First-principles data

crystal & system & functional & remark & result \\
\hline
gas-phase dissociation CoCl2(tmeda)⁺ → CoCl(tmeda) + Cl⁺ & tmeda: tetramethylethylenediamine & ωB97M-V//ωB97X-D3(BJ) & not checked against measurements & dissociation energy at 0 K 9.32 eV \\
an isolated pair of neutral Lu and Bi atoms & lowest electronic state found, the interaction energy over the bare nuclei's repulsion & scalar-relativistic r2SCAN & not checked against measurements; lacks spin-orbit coupling, which matters here & screening function at an interatomic distance of 1.2 Å 0.00205; screening function at an interatomic distance of 1.3 Å 0.00148; screening function at an interatomic distance of 1.4 Å 0.00107; screening function at an interatomic distance of 1.5 Å 0.000769; screening function at an interatomic distance of 1.6 Å 0.000546; screening function at an interatomic distance of 1.8 Å 0.000260 \\
rocksalt MgO with 2 Mg replaced by Ba in a supercell of 16 formula units & quasi-random site occupation (one cell), zero-stress geometry & HSE06 on r2SCAN+rVV10 geometries & not checked against measurements; the rock-salt cell is partly reconstructed & energy relative to 0.875 rock-salt MgO + 0.125 rock-salt BaO 416.0 meV per formula unit \\
InGaZnO$_4$ (amorphous, low density, 5.53 g/cm³) & Zn atom (bonded to 4 O at 1.92 to 2.04 Å), melt-quench model no. 2, without defects & r2SCAN with semicore states & such values missed their lab check; a learned potential made the glass & ⁶⁷Zn C_Q 17.6 MHz \\